Computed values

Formula & Symmetry & System & Theory & Remark & Result \\
\hline
decomposition of surface-bound Ti(CH$_{3}$)Cl$_{3}$ to surface-bound Ti(CH$_{2}$)Cl$_{3}$ and H on Al-terminated Al$_{3}$Ti(110) bearing an H precoverage of 17.1 per nm² & - & in-plane cell area 1.4 nm² & harmonic transition-state theory on r²SCAN+rVV10//rev-vdW-DF2 & the same calculation in rev-vdW-DF2 missed its lab check on clean surfaces' barriers; the search may have missed a lower arrangement of the layer; a lower path may have been missed; may be too fast, as any rise to the separated fragments isn't counted & log₁₀ of the forward rate constant k$_{f}$ (s⁻¹) at 200 °C 0.6; log₁₀ of the forward rate constant k$_{f}$ (s⁻¹) at 300 °C 2.6; log₁₀ of the forward rate constant k$_{f}$ (s⁻¹) at 400 °C 4.0 \\
In-Zn-O in the amorphous phase (In:Zn at. ratio 5:1) & - & O atom (bonded to 4 In; 2.98 Å from the defect) at an O vacancy holding two H (charge +2; as one H on metal and a hydroxyl; the missing O was bonded to 2 In and 1 Zn; nearest metals Zn at 1.9 Å, In at 2.3 Å, In at 2.5 Å, Zn at 2.7 Å and In at 3.4 Å) & LAK on r²SCAN geometries & such values missed their lab check; a learned potential made the glass & ¹⁷O quadrupolar coupling constant C_Q -2.22 MHz \\
hydroxylated ($\bar{1}$11) face of monoclinic-phase ZrO$_{2}$ bearing 4.5 bridging OH groups per square nanometer & - & Cl atom (bonded to Si) of intact adsorbed SiH2Cl2, adsorbate coverage of 0.75 per nm² & r²SCAN ΔSCF on r²SCAN+rVV10 geometries & not checked against measurements; at best metastable, as a reacted form is lower; a bond of the surface opens & Cl 2p3/2 binding energy minus that of Cl bonded to Si in gaseous SiH$_{2}$Cl$_{2}$ -3.54 eV; ΔBE_initial(Cl 2p3/2) vs. Cl bonded to Si in SiH$_{2}$Cl$_{2}$(g) -2.11 eV; final-state relaxation contribution to the Cl 2p3/2 chemical shift from chlorine bonded to silicon in the free SiH$_{2}$Cl$_{2}$ molecule -1.43 eV \\
clean alpha-Al$_{2}$O$_{3}$ (0001) & - & gain peak (mostly the antisymmetric deformation of CH3 bonded to Si; the 3rd highest in wavenumber of 3 such) in the infrared difference spectrum (after less before, reacting groups only, field normal to the surface, 20 cm-1 line width) of the step SiMe3Cl → SiMe3* + Cl*, in-plane cell area of 1.4 nm² & r²SCAN+rVV10 & such values missed their lab check in r2SCAN+rVV10; other bonds also changed, which the equation doesn't show; the product may have lower forms & ω$_{harm}$ 1425 cm^-1 \\
post-reaction complex of the ligand exchange MoO$_{2}$Br$_{2}$ + Ga(CH$_{3}$)$_{3}$ → MoO$_{2}$(CH$_{3}$)Br + Ga(CH$_{3}$)$_{2}$Br in the gas phase & - & calculated as a singlet & ωB97X-D3(BJ) & - & gallium–bromine distance for the bond that the reaction forms 2.47 angstrom; Mayer bond index of the Ga-Br bond that the reaction creates 0.51 \\
short-circuited RuO$_{2}$(100)/Hf$_{0.5}$Zr$_{0.5}$O$_{2}$(001)/RuO$_{2}$(100) capacitor with a polar Pca2_1 film and O-terminated electrodes & - & 8 cation planes thick, ordered alloy, rutile RuO2 strained to fit the film, abrupt single-domain model, polarization counted from cubic fluorite, with 1/2 O removed and 1/2 F added for each outermost cation at its top interface & TASK on r²SCAN+rVV10 geometries & not checked against measurements; an electrode reconstructed; sensitive to spin & Φ$_{Bn}$(P↑) − Φ$_{Bn}$(P↓), averaged over both interfaces 0.34 eV \\
the gas-phase abstraction WO2Cl2 + SiCl3 → WO2Cl + SiCl4 & - & - & ωB97X-D3(BJ) & - & first reactant's reacting W–Cl bond length 2.25 angstrom; first-reactant Mayer bond order for the W–Cl bond that undergoes reaction 1.09; Hirshfeld partial charge on the W atom of the first reactant 0.78 e \\
Mo$_{2}$C (dimolybdenum carbide) & Pbcn & ζ-Fe$_{2}$N prototype, lattice axes ordered a < c < b, tensile loading along [100], transverse and shear stresses relaxed & PBEsol & not checked against measurements & ε$_{eng}$ at peak tensile stress 15 % \\